Computed values

DFT-HSE06 run on NbTaAu2Ag4S8 (space group P-4m2), -1% equibiaxial strain in (001) finished: strain normal to the (001) plane = 0.320 %
DFT-r2SCAN run on PbSe2 (space group I4/mcm), -0.75% biaxial strain in the (001) plane finished: strain normal to the (001) plane = 0.697 %
DFT-HSE06 run on B2AsN (space group P-4m2), +1% equibiaxial strain in (001) finished: strain normal to the (001) plane = -0.451 %
DFT-r2SCAN run on zinc tin phosphide (ZnSnP2) (space group P-4m2), +1.6% equibiaxial strain in (001) finished: strain normal to the (001) plane = -1.596 %
DFT-r2SCAN run on SrLiNaSiO4 (space group I-4), -1% equibiaxial strain in (001) finished: strain normal to the (001) plane = 1.278 %
DFT-r2SCAN run on intermetallic LaHg3Al (space group I4mm), +0.5% equibiaxial strain in (001) finished: strain normal to the (001) plane = -0.547 %
DFT-r2SCAN run on Al2AsSb (space group I-42d), +2.4% biaxial strain in the (001) plane finished: strain normal to the (001) plane = -2.353 %
DFT-r2SCAN run on intermetallic Pt8NiPd (space group P4/m), +1.6% equibiaxial strain in (001) finished: strain normal to the (001) plane = -2.148 %